First-principles data

We ran HSE06 on a (10$\bar{1}$0)-oriented surface of TaTi$_{2}$C$_{3}$ (space group P$\bar{3}$m1, #164) (film thickness 10.7 Å) and found that its electronic density of states near the Fermi level (within about 0.2 eV) is 0.173 states/eV per atom.
We ran HSE06 on niobium(III) oxide (space group C2/c, #15) and found that its electronic density of states near the Fermi level (within about 0.2 eV) is 0.143 states/eV per atom.
We ran r2SCAN+SOC on IrPt4Pd3 (space group I4/mmm) and found that its electronic density of states near the Fermi level (within about 0.2 eV) is 1.366 states/eV per atom.
When a (110)-oriented surface of Ca$_{4}$Mg (space group P$\bar{4}$2$_{1}$c, #114) (film thickness 5.0 Å) is calculated with r²SCAN (remark: doubtful), the electronic density of states near the Fermi level (within about 0.2 eV) is 1.084 states/eV per atom.